Simulation summary

NaMnP (P4/nmm, #129) by r2SCAN -> vibrational Helmholtz free energy at 50 K 36 meV/atom, vibrational Helmholtz free energy at 100 K 33 meV/atom, vibrational Helmholtz free energy at 200 K 18 meV/atom, vibrational Helmholtz free energy at 298 K -7 meV/atom, vibrational Helmholtz free energy at 600 K -128 meV/atom, vibrational Helmholtz free energy at 1000 K -348 meV/atom
SrMn₂AsP (I4mm, #107) by r2SCAN -> vibrational Helmholtz free energy at 50 K 31 meV/atom, vibrational Helmholtz free energy at 100 K 27 meV/atom, vibrational Helmholtz free energy at 200 K 7 meV/atom, vibrational Helmholtz free energy at 298 K -23 meV/atom, vibrational Helmholtz free energy at 600 K -158 meV/atom, vibrational Helmholtz free energy at 1000 K -397 meV/atom
Sr₃Te₂Se (P-3m1, #164) by r2SCAN+rVV10 -> vibrational Helmholtz free energy at 50 K 18 meV/atom, vibrational Helmholtz free energy at 100 K 12 meV/atom, vibrational Helmholtz free energy at 200 K -16 meV/atom, vibrational Helmholtz free energy at 298 K -56 meV/atom, vibrational Helmholtz free energy at 600 K -223 meV/atom, vibrational Helmholtz free energy at 1000 K -503 meV/atom
Cs₃GdSb₂O₆ (P-3m1, #164) by r2SCAN -> vibrational Helmholtz free energy at 50 K 43 meV/atom, vibrational Helmholtz free energy at 100 K 38 meV/atom, vibrational Helmholtz free energy at 200 K 19 meV/atom, vibrational Helmholtz free energy at 298 K -10 meV/atom, vibrational Helmholtz free energy at 600 K -139 meV/atom, vibrational Helmholtz free energy at 1000 K -368 meV/atom